{"formula": "Y6ScInN8", "sg": "C2/m", "case": "+4.5% uniaxial strain along [100], other dimensions held", "xc": "DFT-r2SCAN", "remark": "doubtful", "energy relative to the unstrained cell [meV/atom]": 29.06}
{"formula": "anatase-type ZrO2", "case": "+3% biaxial strain in the (001) plane", "xc": "rigid-ion Morse (force field)", "energy relative to the unstrained cell [meV/atom]": 36.31, "mean in-plane stress, positive in tension [GPa]": 13.07}
{"formula": "Al4Cu15", "sg": "P4/mmm, No. 123", "case": "-2% biaxial strain in the (001) plane", "xc": "DFT-PBE", "remark": "doubtful", "energy relative to the unstrained cell [meV/atom]": 4.982}
{"formula": "HfSSe", "sg": "P3m1, No. 156", "case": "-3% biaxial strain in the (0001) plane", "xc": "DFT (LDA)", "energy relative to the unstrained cell [meV/atom]": 20.22, "mean in-plane stress, positive in tension [GPa]": -4.798}
{"formula": "In4Te2SeS", "sg": "P3m1, No. 156", "case": "+0.75% biaxial strain in the (0001) plane", "xc": "vdW-DF-C09", "energy relative to the unstrained cell [meV/atom]": 0.687, "mean in-plane stress, positive in tension [GPa]": 0.431}
{"formula": "KTaO3", "sg": "Pm-3m", "case": "-1.6% biaxial strain in the (001) plane", "xc": "DFT-PBEsol", "energy relative to the unstrained cell [meV/atom]": 11.29, "mean in-plane stress, positive in tension [GPa]": -8.906}
{"formula": "wurtzite ZnO", "sg": "P63mc", "case": "+5.4% shear strain between [0001] and [11-20]", "xc": "SevenNet-l3i5+D3(BJ) (machine-learned potential)", "energy relative to the unstrained cell [meV/atom]": 3.811, "shear stress [GPa]": 1.864}
{"formula": "ScGe2BiSe5", "sg": "P3m1, No. 156", "case": "+1% biaxial strain in the (0001) plane", "xc": "rev-vdW-DF2", "energy relative to the unstrained cell [meV/atom]": 1.106, "mean in-plane stress, positive in tension [GPa]": 0.739}